{"compound": "Ca2Al3O6F", "space_group": "P-1", "method": "r2SCAN meta-GGA", "number of electrons in occupied 3p states per Al atom": 0.7, "centroid of the occupied Al 3p PDOS (E_VBM = 0) [eV]": -2.84, "number of electrons in occupied 2p states per O atom": 5.3, "centroid of the occupied O 2p PDOS (E_VBM = 0) [eV]": -1.80, "number of electrons in occupied 2p states per F atom": 5.8, "centroid of the occupied F 2p PDOS (E_VBM = 0) [eV]": -2.73}
{"compound": "Ca2IrAuC", "space_group": "P4/mmm", "method": "r2SCAN meta-GGA", "Fermi-level DOS projected onto Ca 3d orbitals (per eV per Ca atom)": 0.23, "Fermi-level DOS projected onto Ir 5d orbitals (per eV per Ir atom)": 0.30, "Fermi-level DOS projected onto Au 5d orbitals (per eV per Au atom)": 0.028, "Fermi-level DOS projected onto C 2p orbitals (per eV per C atom)": 0.22}
{"compound": "Cu6AuSi", "space_group": "P-6m2", "method": "r2SCAN meta-GGA", "mean Bader charge on copper atoms [e]": 0.10, "mean Bader charge on gold atoms [e]": -0.58, "mean Bader charge on silicon atoms [e]": -0.02}
{"compound": "BaLaAg2", "space_group": "Pmn21", "method": "r2SCAN meta-GGA", "absorption cross section per particle volume (C_abs/V) for a small sphere immersed in water, 400 to 700 nm [μm²/μm³]": 28, "absorption cross section per particle volume (C_abs/V) for a small sphere immersed in water, 700 to 1350 nm [μm²/μm³]": 7.4}